O₇Ti₂Zn₃ (Cmc2₁, orthorhombic)
functional: r²SCAN
compression modulus: 171 GPa

PdSr (Fm3̄m, cubic)
functional: r2SCAN+rVV10
compression modulus: 39 GPa

Bi4Te5S (Cm)
functional: r2SCAN+rVV10
compression modulus: 29 GPa

CsH₂RbSSe (P2₁/m, monoclinic)
functional: r2SCAN+rVV10
compression modulus: 13 GPa